Ca(N3)2 (Fddd); r2SCAN meta-GGA; mean on-site force constant Φ_ii of Ca 94 N/m; mean on-site force constant Φ_ii of N 715 N/m
Ba3Hf2ZrO9 (P-3m1); r2SCAN meta-GGA; static dielectric constant κ 42.1
Na2PdF4 (P21/c); r2SCAN meta-GGA; vibrational free energy F_vib at T = 50 K 46 meV atom⁻¹; vibrational free energy F_vib at T = 100 K 43 meV atom⁻¹; vibrational free energy F_vib at T = 200 K 29 meV atom⁻¹; vibrational free energy F_vib at T = 298 K 6 meV atom⁻¹; vibrational free energy F_vib at T = 600 K -105 meV atom⁻¹; vibrational free energy F_vib at T = 1000 K -310 meV atom⁻¹
Fe3Al2Si4 (Cmcm); r2SCAN meta-GGA; elastic compliance constant s11 at T = 0 K 3.18 1/TPa; elastic compliance constant s22 at T = 0 K 3.39 1/TPa; elastic compliance constant s33 at T = 0 K 2.99 1/TPa; elastic compliance constant s12 at T = 0 K -1.10 1/TPa; elastic compliance constant s13 at T = 0 K -0.68 1/TPa; elastic compliance constant s23 at T = 0 K -0.28 1/TPa
BaAg2SnF8 (P2/m); r2SCAN meta-GGA; Ag-projected mean phonon frequency 79 1/cm; Ba-projected mean phonon frequency 97 1/cm; Sn-projected mean phonon frequency 211 1/cm; F-projected mean phonon frequency 268 1/cm
alpha-Hg2MoO4 (C2/c), electrons; r2SCAN + SOC; thermopower at 900 K for a doping level of 1e+18 cm⁻³ -724 uV/K; thermopower at 900 K for a doping level of 1e+19 cm⁻³ -526 uV/K; thermopower at 900 K for a doping level of 1e+20 cm⁻³ -329 uV/K; thermopower at 900 K for a doping level of 1e+21 cm⁻³ -146 uV/K
perovskite LaZrO2N; r2SCAN meta-GGA; maximum phonon wavenumber 765 1/cm; average phonon frequency ⟨ω⟩ 304 1/cm; Θ_D from the first moment of the phonon DOS 583 K; largest frequency gap in the phonon band structure 99 1/cm; zero-point energy correction 56.5 meV atom⁻¹; isochoric specific heat capacity (298 K) 0.368 J/(g K)
SrAl2SiO3N2 (P212121); r2SCAN meta-GGA; powder SHG coefficient 0.65 pm/V; max. d_SHG (all polarizations parallel) 0.89 pm/V; Miller's rule coefficient Δ 0.055 pm/V